## methylated amorphous SiO2 with 2.8 × 10¹⁴ Si-CH3/cm² and 1.4 × 10¹⁴ OH/cm² (SiOCH model), reaction Co(CO)3(NO) → Co(CO)2(NO)* + CO, 1.45 nm² surface unit cell
r2SCAN+rVV10 results
remark: one patch of a glass that a learned potential made; the slab may have a lower form
Co–O separation at the saddle point for the bond that forms: 2.32 Å
d_TS(Co–C) of the bond cleaved in the reaction: 2.60 Å
lower bound on the imaginary frequency of the transition state: 133 cm^-1
zero-point energy of the transition state less that of the separated reactants: -0.05 eV